Simulation summary

PBEsol predicts that Rb2ZrClI3Br2 in Cm, no. 8 has a bulk modulus of 10 GPa.
PBEsol predicts that the Ni-Cu-Ag compound NiCu3Ag2 in P-3m1, no. 164 has a bulk modulus of 153 GPa.